* monoclinic zirconium dioxide (space group P2$_{1}$/c, No. 14), nitrogen in an interstitial position, charge 0, spin 1/2, about C1 symmetry, nucleus: O with 1 N at 1.38 Å and 3 Zr at 2.18 to 2.35 Å, 1.38 Å from the atom with the most spin: DD-PBE0 on HSE06 geometries (remark: this charge is never the stable one) isotropic ¹⁷O hyperfine coupling a -19.2 MHz, axial ¹⁷O hyperfine coupling b (A∥ = a + 2b) -37.8 MHz, quadrupole coupling eQVzz/h of ¹⁷O -9.37 MHz, net spin on the atom (in its Voronoi cell) 0.203 electrons
* surface reaction Co(PF$_{3}$)$_{2}$_ads → Co(PF$_{3}$)_ads + PF$_{3}$_ads on CoSi$_{2}$(111), Si termination: harmonic transition-state theory on RPBE//rev-vdW-DF2 log10 of the forward rate constant in s⁻¹ (200 °C) 4.8, log10 of the forward rate constant in s⁻¹ (300 °C) 6.2, log10 of the forward rate constant in s⁻¹ (400 °C) 7.2, log10 of the backward rate constant in s⁻¹ (300 °C, per site at unit coverages) -1.4
* m-hafnia, sodium substituting for hafnium, 1E20 defects/cc, defect charge -3, free-carrier scattering off: PBEsol (partly with r²SCAN force constants) + T-matrix and Boltzmann transport (remark: the same calculation in r2SCAN missed its lab check on dopants that give free carriers; the defect's scattering is probably a little low; the host's anharmonic force constants fit less well than usual) mean phonon-defect scattering rate (1.5 THz) 7.7 ns⁻¹, mean phonon-defect scattering rate (2 THz) 24 ns⁻¹, mean phonon-defect scattering rate (3 THz) 74 ns⁻¹, mean phonon-defect scattering rate (4 THz) 90 ns⁻¹, mean phonon-defect scattering rate (6 THz) 120 ns⁻¹, mean phonon-defect scattering rate (8 THz) 130 ns⁻¹
* SiI$_{2}$CH$_{2}$CHCH$_{2}$(a) → SiICH$_{2}$CHCH$_{2}$(a) + I(a) on NiSi(111)-Ni/Si: rev-vdW-DF2 (remark: not checked against measurements; the surface itself rearranges) reaction energy (each species adsorbed separately) -0.59 eV
* Si(100)-(2×1), with one H on each dimer atom, ordered monolayer of the alkyne C12H5F17 (Si-H* + R-C≡CH → Si-CH=CHR*, R = 1H,1H,2H,2H-perfluorodecyl): r²SCAN+rVV10 on rev-vdW-DF2 geometries (remark: not checked against measurements; a small difference, which magnifies errors) reaction energy per added molecule (on going from 2.26 to 3.38 per nm², negative if favourable) -3.1 eV
* Ru(C$_{6}$H$_{5}$O$_{3}$)(H$_{2}$O)$_{4}$²⁺ (aq), octahedral, doublet, ligand bound by 1 carbonyl O and 1 phenolic O; ligand, in any protonation state: maltolate: B3LYP-D4/C-PCM with no outer waters highest harmonic wavenumber 3795 cm-1
* gaseous SiCl2(NH3), name: amminedichlorosilicon: PBE0-D3(BJ)//ωB97X-D3(BJ) (remark: not checked against measurements) vertical ionization energy 8.44 eV, adiabatic ionization energy 7.64 eV, adiabatic electron affinity (the anion is in loosely held pieces) 0.63 eV, anion vertical detachment energy (the anion is in loosely held pieces) 1.79 eV
* reaction CH$_{3}$C(O)CHCHCHCH* + O* → CH$_{3}$C(O)CHCCHCH* + OH* on the Ir(111) surface: RPBE//rev-vdW-DF2 activation barrier from the separately adsorbed reactants 1.51 eV
* a-Si$_{3}$N$_{4}$ with 4.3 NH$_{2}$/nm² and 4.3 NH/nm², reaction N-H* + Ru(EtCp)(NC4H4) → N-Ru(EtCp)* + pyrrole (Ru(EtCp)(NC4H4) = (ethylcyclopentadienyl)(pyrrolyl)ruthenium) at a full inhibitor layer of acetic acid (bound by AcOH + NH2* → C2H3O2* + NH3; 4.3 per nm²), less one molecule per cell,, slab cell with a surface area of 1.16 nm²: r²SCAN+rVV10 (remark: one patch of a glass that a learned potential made; the slab has a lower form) reacting H-N distance at the transition state (shortest of 4) 1.02 Å, reacting H-N distance at the transition state (longest of 4) 2.40 Å, reacting Ru-N distance at the transition state (shorter of two) 2.23 Å, reacting Ru-N distance at the transition state (longer of two) 3.27 Å, reacting Ru-C distance at the transition state (shortest of 4) 2.45 Å, reacting Ru-C distance at the transition state (longest of 4) 4.03 Å
* one Ru atom on free-standing pristine graphene, at 6% biaxial tension: RPBE on r²SCAN+rVV10 geometries (remark: the same calculation in r2SCAN+rVV10 missed its lab check) binding energy (at its deepest site, against the free atom, positive if bound) 1.68 eV, energy relative to the free atom (at the transition state for passing through) 2.60 eV
* gaseous SiO2, name: silicon dioxide: B2GP-PLYP-D3(BJ)//ωB97X-D3(BJ) (remark: not checked against measurements) vertical electron affinity 1.43 eV, adiabatic electron affinity 1.99 eV, anion vertical detachment energy 2.71 eV
* a free-standing (11-20) film of 10 cation layers cut from wurtzite (P63mc) GaN, with 3 H2O taken up on each face per 29 Å² cell: r²SCAN+rVV10 (remark: not checked against measurements; some molecules are loosely bound and turn easily; sensitive to the arrangement of H) mean Bader charge of OH bound to 1 cation (at the face with the lower vacuum level) -0.66 e
* hcp Ru(0001) / 12.3 B atoms nm⁻² / hcp Ru(0001), bottom-up layer sequence, 0° between close-packed rows: LAK + Landauer transport (remark: the same calculation in r2SCAN missed its lab check on sharp joins of pure metals; an idealized interface) specific resistance 0.677 fΩ m², mean electron reflection probability 53.6 %, Landauer conductance per area 0.7917 ×10¹⁵ S/m²
* an antiparallel bilayer of HfSe2 sliding from AbC AcB to AbC BaC stacking, at -4% biaxial strain, sites lettered from the bottom, anions in capitals: r²SCAN+rVV10 (remark: not checked against measurements) peak interlayer shear stress 260 MPa, 2D elastic constant C11 of one layer 100.3 N/m, 2D elastic constant C12 of one layer 24.8 N/m
* HfO$_{2}$ in the polar orthorhombic Pca2_1 structure with Al replacing 12.5% and Ti replacing 6.25% of the cations, charge-balanced by vacancies on 3.12% of the O sites, zero stress, single Hf$_{26}$Al$_{4}$Ti$_{2}$O$_{62}$ SQS, homogeneous polarization switching via the tetragonal phase: HSE06 on r²SCAN+rVV10 geometries (remark: the polar phase is strongly distorted; includes an atom's hop to another site; the tetragonal structure is distorted) calculated band gap (at the transition state) 4.6 eV
* hexagonal lanthana, zirconium substituting for lanthanum next to the oxygen self-interstitial, charge -1, C3 but nearly C3v symmetry, local vibrational mode: the highest of 2, an asymmetric Zr-O-O stretch: r2SCAN share of the mode's kinetic energy (on the defect's O) 0.67, share of the mode's kinetic energy (on an O 2.43 Å from the defect's O) 0.12, share of the mode's kinetic energy (on a Zr 1.93 Å from the defect's O) 0.04, share of the mode's kinetic energy (on an O 3.00 Å from the defect's O) 0.04, share of the mode's kinetic energy (on an O 3.01 Å from the defect's O) 0.04, share of the mode's kinetic energy (on a nearby O) 0.04
* gas-phase ion-pair formation e⁻ + CuCp(C2H4) → Cu(C2H4)⁺ + Cp⁻ + e⁻: B2GP-PLYP-D3(BJ)//ωB97X-D3(BJ) (remark: not checked against measurements) thermochemical threshold energy at 0 K 8.06 eV
* clean amorphous InGaZnO$_{4}$ surface, surface Ga atom (bonded to 4 O, and to N of the adsorbate; 2.0 Å below the adsorbate-free surface's top heavy atom) beside intact adsorbed In(NMe2)3, at a coverage of 0.86/nm²: r²SCAN ΔSCF on r²SCAN+rVV10 geometries (remark: its lab check passed, but had no case like this; one small patch, and a learned potential made the glass) core-level Ga 2p3/2 binding-energy shift (relative to the substrate's own line) 0.15 eV, initial-state part of the Ga 2p3/2 shift (relative to the substrate's own line) 0.04 eV, final-state (screening) part of the Ga 2p3/2 shift (relative to the substrate's own line) 0.11 eV
* amorphous mixed oxide of indium, gallium and zinc in the atomic proportions 3:1:1, Zn atom (bonded to 4 O at 1.97 to 2.05 Å), undefected host, quenched structure no. 3: HSE06 on r²SCAN geometries (remark: such values missed their lab check; a learned potential made the glass) quadrupole coupling C_Q of ⁶⁷Zn -10.2 MHz
* Mo(OH)Cl4 adsorbed on Mo(321): rev-vdW-DF2 (remark: this method missed its lab check; some starts fell apart, so it may be short-lived) formation energy (against Mo(s), HCl(g), H2O(g) and H2(g)) -7.39 eV
* the gas-phase reaction TiCp(NMe2)3 + NH3 → Ti(NH2)(NMe2)3 + CpH: r²SCAN-D4//PBE0-D3(BJ) (remark: not checked against measurements; the barrier from the reactants' complex may be much higher) activation enthalpy at 298 K (one step, from separated reactants) 92.3 kJ/mol
* gaseous RhCl(CO)3, name: tricarbonylchlororhodium: B2GP-PLYP-D3(BJ)//ωB97X-D3(BJ) (remark: not checked against measurements) vertical ionization energy 9.46 eV, adiabatic ionization energy 9.33 eV, vertical electron affinity 1.05 eV, adiabatic electron affinity 1.72 eV, anion vertical detachment energy 2.63 eV
* amorphous SiO$_{2}$ dried to 1.4 free OH per nm², with strained Si atoms exposed, reaction MoCl5 → MoCl4* + Cl* at a full inhibitor layer of aniline (bound by aniline → C6H6N* + H*; 1.4 per nm²), slab cell with a surface area of 1.45 nm²: optB88-vdW//r²SCAN+rVV10 (remark: not checked against measurements; one patch of a glass that a learned potential made; the slab has a lower form) transition-state energy (relative to the separated reactants) 0.16 eV, activation barrier (from the adsorbed state) 1.38 eV, reaction energy (from the separated reactants to the adsorbed products) -0.99 eV
* aluminum arsenide, lanthanum substituting for aluminum, neutral charge state, defect density 1×10²⁰ cm⁻³: HSE06 (partly with r²SCAN force constants) + T-matrix and Boltzmann transport (remark: the same calculation in r2SCAN missed its lab check; from a small supercell, whose images affect the defect strongly) mean phonon-defect scattering rate from the force-constant change alone (0.5 THz) 0.25 ns⁻¹, mean phonon-defect scattering rate from the force-constant change alone (1 THz) 9.0 ns⁻¹, mean phonon-defect scattering rate from the force-constant change alone (1.5 THz) 430 ns⁻¹, mean phonon-defect scattering rate from the force-constant change alone (2 THz) 68 ns⁻¹, mean phonon-defect scattering rate from the force-constant change alone (3 THz) 75 ns⁻¹, mean phonon-defect scattering rate from the force-constant change alone (4 THz) 58 ns⁻¹